Simulation summary

At the hybrid DFT (HSE06) level, a (110) film of VWFe2 (about 8 Å thick, with Ru for the outermost Fe) shows a density of states within about 0.2 eV of the Fermi level of 0.500 states/eV per atom.
At the DFT (PBEsol) level, the (110) surface of Rh2CoSe6 (space group C2/m) (14.3 Å film) shows a density of states within about 0.2 eV of the Fermi level of 0.500 states/eV per atom.
At the DFT (PBEsol) level, a (11-20)-oriented surface of In1 Sc2 Se1 (space group No. 166) (3.6 Å slab) shows a density of states within about 0.2 eV of the Fermi level of 1.244 states/eV per atom.
According to DFT (PBEsol), a (110)-oriented surface of Au1 Ta3 (space group No. 123) (4.8 Å slab) has a density of states within about 0.2 eV of the Fermi level of 0.984 states/eV per atom.
At the r2SCAN+SOC level, a (110)-oriented surface of Au2 Ga1 Y3 (space group No. 123) (10.0 Å slab) shows a density of states within about 0.2 eV of the Fermi level of 0.609 states/eV per atom.
According to DFT (r2SCAN), a (110)-oriented surface of Al1 Ir1 Rh1 Zn1 (space group No. 216) (6.3 Å slab) (remark: doubtful) has a density of states within about 0.2 eV of the Fermi level of 0.518 states/eV per atom.
According to hybrid DFT (HSE06), a (110)-oriented surface of Mo8 Ta1 W2 (space group No. 12) (4.1 Å slab) has a density of states within about 0.2 eV of the Fermi level of 0.561 states/eV per atom.
According to MVS, the (010) surface of ScPtGa (space group Pnma) (8.7 Å film) has a density of states within about 0.2 eV of the Fermi level of 0.467 states/eV per atom.
According to hybrid DFT (HSE06), the (11-20) surface of Zr2TiVC4 (space group R3m) (6.3 Å film) has a density of states within about 0.2 eV of the Fermi level of 0.333 states/eV per atom.
According to DFT (r2SCAN), a (110)-oriented surface of Cr1 Mn4 Nb5 (space group No. 123) (8.6 Å slab) has a density of states within about 0.2 eV of the Fermi level of 0.590 states/eV per atom, a spin polarisation near the Fermi level of -36.02 % and a largest spin moment on one atom of 3.159 μB.
According to TM, a slab cut parallel to the (110) plane of In1 Mg1 Pt1 (thickness ≈ 11 Å) has a density of states within about 0.2 eV of the Fermi level of 0.497 states/eV per atom.
According to hybrid DFT (HSE06), a (100)-oriented surface of Co2 Ga5 La1 (space group No. 71) (9.9 Å slab) has a density of states within about 0.2 eV of the Fermi level of 0.458 states/eV per atom.